First-principles data

Calculations on monoclinic Cu3YAl2O6 [C2/m] with MACE-MPA-0 (machine-learned potential) yield an E_form of -2.24 eV atom⁻¹.
Calculations on monoclinic LuSc2S4 [C2/m] with PET-OMat-S (machine-learned potential) yield an E_form of -1.99 eV atom⁻¹.